Simulation summary

HLE17 run on SrNi2F6 in P-31m, Fe_Ni, 1-in-6 replacement finished: net spin magnetic moment per cell = 14 μB, highest spin moment of any atom = 3.717 μB
DFT-HSE06 run on ZrTi3NbN5 in R3m, Zr_Ti^{0} (site 1 of 3), periodic cell with 40 atoms finished: near-Fermi-level density of states (DOS, window half-width ≈ 0.4 eV) = 0.309 states/eV per atom
mBEEF run on AuO in C2/c, (001) surface, 10.2 Å film finished: work function = 6.1 eV
DFT-PBEsol run on NaBaAgSnS4 in I-4, V_S^{0}, 32-atom supercell, elemental reference states finished: formation energy E_f = 1.5 eV
r2SCAN+SOC run on Ba5ZnIn2 in Pbam, (010) slab, 14.1 Å thick finished: near-Fermi-level density of states (DOS, window half-width ≈ 0.2 eV) = 0.745 states/eV per atom
HISS run on Zr4SiC2 in P21/m finished: near-Fermi-level density of states (DOS, window half-width ≈ 0.4 eV) = 0.339 states/eV per atom
DFT-PBEsol run on α-FeSi2, As_Si, 1-in-16 replacement finished: a-axis lattice constant = 2.689 Å, length of lattice vector c = 5.108 Å, ⟨d⟩ from the doped site to its 5 NNs = 2.371 Å, change in cell volume per atom = 0.959 %
mBEEF run on Hf2SnS5Se in P3m1, P_Se, 1-in-4 replacement (remark: doubtful: it includes the strain energy of another functional's geometry) finished: ΔE_sub = 2.5 eV
PBEsol+DMFT run on MnRh2Al3 in P4/mmm finished: calculated E_g = 0.0 eV
r2SCAN+D3(BJ) run on La4H8BrCl3 in Pm finished: heat of formation = -1.4 eV per atom
MS1 run on SrPd2In in P6_3/mmc, (10-10) slab, 7.9 Å thick (remark: doubtful) finished: near-Fermi-level density of states (DOS, window half-width ≈ 0.2 eV) = 0.518 states/eV per atom
PBEsol0 run on ordered Sc0.75Ga0.25N in Pmmm, Si_N (site 4 of 5), with 12.5% silicon (remark: doubtful) finished: net spin magnetic moment per cell = 0.200 μB, highest spin moment of any atom = 0.040 μB
GW (G0W0 from r2SCAN) run on orthorhombic BaSi2, Na_Si (site 2 of 3), 1-in-16 replacement (remark: doubtful) finished: calculated width of the largest electronic gap close to E_F = 0.360 eV; vs experiment: undoped BaSi2 (orthorhombic, BaSi2 type, Pnma): band gap = 1.3 eV (300 K, indirect; one of two listed values)
DFT-PBEsol run on ScZr2N3 in P-3m1, (10-10) slab, 5.5 Å thick finished: surface energy σ = 3.3 J m-2
DFT-PBEsol run on monoclinic Cu2SiS3, Ga_Si, 1-in-6 replacement finished: ΔE_sub = -0.1 eV
WC run on Hf3Mn2Fe in P4/mmm, (101) surface, 11.8 Å film finished: near-Fermi-level density of states (DOS, window half-width ≈ 0.2 eV) = 0.845 states/eV per atom, near-E_F spin polarization = -21.57 %, highest spin moment of any atom = 4.114 μB